compound; space group; case; method; remark; result
germanium disulfide; I-42d; uniaxially strained by -2.4% along [110]; MACE-MPA-0 (machine-learned potential); -; "strain energy 0.994 meV/atom; stress along the uniaxial loading direction (positive for tension) -0.540 GPa"
In5AlP4Sb2; P3m1; uniaxially strained by -1.5% along [1-100]; r2SCAN+D3(BJ)-ATM+SOC; -; "strain energy 1.501 meV/atom; stress along the uniaxial loading direction (positive for tension) -1.174 GPa"
Sn4SSe3; R-3m; -3.6% uniaxial strain along [1-100], other dimensions held; r2SCAN meta-GGA; -; "strain energy 10.86 meV/atom; stress along the uniaxial loading direction (positive for tension) -3.766 GPa"
lanthanum niobate; I4_1/a; uniaxially strained by +3% along [001], zero transverse strain; r2SCAN meta-GGA; -; "strain energy 6.252 meV/atom; stress along the uniaxial loading direction (positive for tension) 4.598 GPa"
In6P3AsSb2; P3m1; uniaxially strained by -1.5% along [1-100]; HISS; doubtful: the result may have an error that comes from the set-up or the analysis; "strain energy 2.305 meV/atom; stress along the uniaxial loading direction (positive for tension) -1.613 GPa"
Mg2BeS3; Cc; sheared by +4.5% between the [010] and [001] axes; PET-OMat-S+D3(BJ) (machine-learned potential); -; "strain energy 4.245 meV/atom; shear component of the stress tensor 1.578 GPa"
copper(I) dicyanamide; Cmcm; (001) in-plane biaxial strain of +1%; vdW-DF3-opt1; doubtful: it relaxed to a cell whose proportions differ from the given one's by over 8%; "strain energy -0.134 meV/atom; direction-averaged in-plane stress σip (positive for tension) 0.306 GPa"
ordered Sc0.25Al0.75N; P3m1; (0001) in-plane biaxial strain of +0.5%; r2SCAN meta-GGA; -; "strain energy 0.591 meV/atom; direction-averaged in-plane stress σip (positive for tension) 1.801 GPa"